First-principles data

| Compound | Space group | System | Method | Result |
|---|---|---|---|---|
| Mg6AuIn | P-6m2, #187 | 197Au nuclear gamma resonance (NGR) spectrum | r²SCAN | quadrupole splitting (Au) -0.44 mm/s; field gradient Vzz (Au) -4.13 ×10²¹ V/m²; field gradient's asymmetry (Au) 0.00 |
| Mg5Co | C2/m, #12 | - | r2SCAN + SOC | orbital moments (spins along [0.13 0.75 1], Co) 0.075 μB; orbital moments (spins along [1 0.39 0.17], Co) 0.075 μB |
| Sr3Ir7Zn2 | R-3m, #166 | - | r²SCAN | elastic constant (C14) 8.9 GPa |
| Eu2IBr3 | P6_3mc, #186 | - | r2SCAN + SOC | magnetic anisotropy constant 0.026 MJ/m³; magnetic anisotropy energy 0.018 meV per magnetic atom |